We ran optB86b-vdW on the point defect Ga_Ag in PtAg3 intermetallic in Pm-3m (substituted fraction x = 1/24) and found that its N(E) within ~0.4 eV of EF is 0.272 states/eV per atom.

We ran GAM on the point defect Vac_As⁰ in CsCuAs (cesium copper arsenide) in C2/m (36-atom supercell) and found that its N(E) within ~0.4 eV of EF is 0.566 states/eV per atom.

When the point defect Cu_Co⁰ in CoCuAl6 intermetallic in Pmmm (32-atom supercell) is calculated with TM, the N(E) within ~0.4 eV of EF is 0.436 states/eV per atom.

When Sn2S3Te in P3m1 is calculated with rev-vdW-DF2, the N(E) within ~0.4 eV of EF is 0.229 states/eV per atom.

When Ti6Rh8NiPd intermetallic in I4/mmm is calculated with WC (remark: doubtful: the average over energy may be far from the value at the Fermi level itself, and can even change the other way), the N(E) within ~0.4 eV of EF is 0.779 states/eV per atom.

We ran HSE06+D3(BJ) on Sb2AsTe2 in C2/m and found that its N(E) within ~0.4 eV of EF is 0.133 states/eV per atom.

When Zr3Zn3N (zirconium zinc nitride) in Fd-3m is calculated with vdW-DF-cx, the N(E) within ~0.4 eV of EF is 0.656 states/eV per atom.

We ran WC on C substituting for B in alpha-MoB2 in P6/mmm (1 in 16) and found that its N(E) within ~0.4 eV of EF is 0.464 states/eV per atom.

When a neutral Sc vacancy (site 2 of 5) in Sc5Te2 in Cmcm (28-atom cell) is calculated with DFT-HSE06, the N(E) within ~0.4 eV of EF is 0.698 states/eV per atom.

When Ta17RuC9 (tantalum ruthenium carbide) in R3m is calculated with DFT-r2SCAN, the N(E) within ~0.4 eV of EF is 0.317 states/eV per atom.

When a neutral B vacancy (site 2 of 2) in ScV3B8 in P6/mmm (48-atom cell) is calculated with DFT-PBEsol, the N(E) within ~0.4 eV of EF is 0.289 states/eV per atom.

We ran DFT-PBEsol on Cu4Zn3 intermetallic in I4/mmm and found that its N(E) within ~0.4 eV of EF is 0.263 states/eV per atom.

We ran DFT-r2SCAN on Ag substituting for Ni (site 4 of 5) in PtNi7Ge8 in Cm (1 in 14) and found that its N(E) within ~0.4 eV of EF is 0.327 states/eV per atom.

We ran DFT-PBEsol on the point defect Al_In⁰ in In4Ga3AlSe8 (indium gallium aluminum selenide) in P-42m (32-atom supercell) and found that its N(E) within ~0.4 eV of EF is 0.126 states/eV per atom.

We ran DFT-r2SCAN on Y5CS5 in P-1 and found that its N(E) within ~0.4 eV of EF is 0.201 states/eV per atom.

We ran DFT-r2SCAN on the point defect Lu_Sc (site 2 of 2) in Sc4ZnC2Bi in P-6m2 (substituted fraction x = 1/16) and found that its N(E) within ~0.4 eV of EF is 0.507 states/eV per atom.

As measured, Np3As4 (I-43d) has an ordered moment of 1.7 μB (for Np, 0 K, Mössbauer spectroscopy). When Th3P4-type Np3As4 in I-43d is calculated with OFR2, the N(E) within ~0.4 eV of EF is 1.343 states/eV per atom, the spin polarization near EF is 84.97 % and the largest local spin magnetic moment μ_spin is 3.114 μB.

When Sc2Zr3C4 (scandium zirconium carbide) in C2/m is calculated with DFT-PBEsol, the N(E) within ~0.4 eV of EF is 0.396 states/eV per atom.

When In3AlP4 (indium aluminum phosphide) in R-3m is calculated with DFT-PBEsol, the N(E) within ~0.4 eV of EF is 0.432 states/eV per atom.

We ran DFT-PBEsol on Mg2ScSn intermetallic in P4/mmm and found that its N(E) within ~0.4 eV of EF is 0.394 states/eV per atom.

We ran r²SCAN-L on K substituting for Ba in cubic perovskite BaMoO3 in Pm-3m (1 in 8) (remark: doubtful) and found that its N(E) within ~0.4 eV of EF is 0.386 states/eV per atom.

We ran DFT-HSE06 on YFe2Ge2 (yttrium iron germanide) in I4/mmm and found that its N(E) within ~0.4 eV of EF is 0.302 states/eV per atom, its spin polarization near EF is -5.38 % and its largest local spin magnetic moment μ_spin is 1.376 μB.

When a neutral Al vacancy (next to 10 Al and 1 Ru) in RuNiAl12 in Amm2 (42-atom cell) is calculated with DFT-HSE06, the N(E) within ~0.4 eV of EF is 0.305 states/eV per atom.

When a neutral O interstitial in Co5NiSe8 in I-4m2 (28-atom cell) is calculated with N12, the N(E) within ~0.4 eV of EF is 0.630 states/eV per atom.